Computed values

[MACE-MPA-0 (machine-learned potential)] ZnGeHfSnO6 in R3: highest zone-centre vibration of the computed cell = 721.5 cm⁻¹
[DFT (PBEsol)] Si4H, sheet: calculated smallest direct gap = 1.589 eV
[PBE+D3] orthorhombic Al3Ga2P2As3 in Imm2, (100) surface plane, 4.0 Å thick film: electron affinity = 3.43 eV
[PET-OMat-S (machine-learned potential)] alpha-quartz silicon dioxide, (0001) surface plane, 9.1 Å thick film: surface energy = 2.24 J/m2; vs experiment: SiO2 (quartz, P3121): mean surface energy 0.78 J/m² (powder)
[PBE0@PBE] Si2GeN4 in P21/m, neutral Si-on-Ge antisite, 42-atom cell: calculated widest gap near the Fermi level = 5.962 eV, calculated gap between filled and empty levels = 5.962 eV
[r²SCAN+rVV10] rhombohedral GeSb2Te4 (GST124) in R3m, iodine-on-tellurium substitution (I_Te) (next to 3 Sb), 1-in-16 replacement: substitution energy = 0.16 eV
[MACE-MPA-0 (machine-learned potential)] PbF2 in Fm-3m, Na substituting for Pb, 1 in 8: substitution energy = 0.11 eV
[r2SCAN meta-GGA] monoclinic Al2In3P4As in Cm, neutral interstitial phosphorus (P_i), cell size N_atoms = 30: largest shift of a host atom = 0.779 Å